Compound	Symmetry	System	Functional	Remark	Adsorption energy of N2 in the random phase approximation [eV]
orthorhombic Cd7Ag5K (011)	Imm2, no. 44	sites: 1	RPA, on RPBE's structures	relaxed again to a volume 10% larger than its try's	-0.11